Calculated properties

crystal  symmetry  case  method  (+/0) CTL above the VBM [eV]
InGaZnO4  P2/m  N on O's site next to Sn on In's site, an ordered alloy  PBE0  1.32